DFT results

| Compound | Case | Method | Remark | ΔE_B(Ga 1s, initial state) with respect to the pristine-film Ga average [eV] | Defect-induced initial-state shift in the Ga 1s binding energy of the same atom [eV] |
|---|---|---|---|---|---|
| amorphous Ga-Zn mixed oxide with a molar Ga-to-Zn ratio of 1:1 | Ga atom (bonded to 4 O; 3.83 Å from the defect) at interstitial H (charge -1; as H on metal; nearest metals Zn at 1.7 Å, Zn at 1.8 Å, Zn at 2.3 Å, Zn at 2.4 Å and Zn at 2.7 Å) | r2SCAN | not checked against measurements; a learned potential made the glass; usually not the lowest form at this charge; includes a lasting rearrangement of the glass; without the cell's charged background, about 0.2 eV higher per unit of positive charge; with the core hole its sign may differ | 0.08 | 0.05 |
| amorphous oxide with a metal composition of In:Ga:Zn = 3:2:1 | Ga atom (bonded to 4 O; to 5 O without the defect; 2.42 Å from the defect) at an O vacancy (charge +2; the missing O was bonded to 1 In, 2 Ga and 1 Zn; nearest metals In at 2.3 Å, Ga at 2.3 Å, Ga at 2.4 Å, Zn at 2.9 Å and Ga at 3.0 Å) | r2SCAN | not checked against measurements; a learned potential made the glass; without the cell's charged background, about 0.2 eV higher per unit of positive charge; with the core hole its sign may differ | 0.38 | 0.27 |
| amorphous oxide with a metal composition of In:Ga:Zn = 1:3:6 | Ga atom (bonded to 5 O; 2.37 Å from the defect) at interstitial H (charge +1; as a hydroxyl; nearest metals Ga at 2.4 Å, Ga at 2.5 Å, Zn at 2.6 Å, Zn at 2.7 Å and Ga at 2.9 Å) | r2SCAN | not checked against measurements; a learned potential made the glass; without the cell's charged background, about 0.2 eV higher per unit of positive charge; with the core hole its sign may differ | 0.40 | 0.48 |
| amorphous oxide with a metal composition of In:Ga:Zn = 1:4:1 | Ga atom (neighbours O at 1.88, 1.89 and 1.93 Å; H at 1.53 Å; nearest metal Ga at 2.87 Å; 1.53 Å from the defect) at an O vacancy holding one H (charge -1; as H on metal; the missing O was bonded to 3 Ga; nearest metals Ga at 1.7 Å, Ga at 1.7 Å, Ga at 1.7 Å, Ga at 3.5 Å and Ga at 3.7 Å) | r2SCAN | not checked against measurements; a learned potential made the glass; metals trap two of the electrons, and in HSE06 such forms are almost never as stable as charge +1; without the cell's charged background, about 0.2 eV higher per unit of positive charge; with the core hole its sign may differ | -0.45 | -0.34 |